DFT results

crystal & space group & case & theory & result \\
\hline
Mo$_{5}$W$_{3}$N$_{8}$ & P-6m2, no. 187 & at 2 GPa & r2SCAN+rVV10 & calculated band-gap energy 0.00 eV \\
BiCd$_{3}$SbAs$_{2}$ & P-6m2, no. 187 & - & PET-OMat-S (machine-learned potential) & lowest zone-center optical phonon frequency (negative if imaginary) -52.93 cm⁻¹ \\